DFT results

Task: estimate the r²SCAN+rVV10 result for one Cl2 molecule in SiO2 in the amorphous state (at the migration bottleneck of one glass model, inside a ring with 7 Si and 7 O members, centred 2.2 Å from the nearest atom before gas insertion, tightest contact 2.79 Å from guest Cl to host O) (remark: a learned potential made the glass).
Answer: length of the hop over the barrier 2.4 Å, largest net move of an atom of the glass in the hop over the barrier 0.6 Å, barrier of that single hop from its shallower side (at coarser settings) 0.20 eV and barrier of that single hop from its deeper side (at coarser settings) 0.58 eV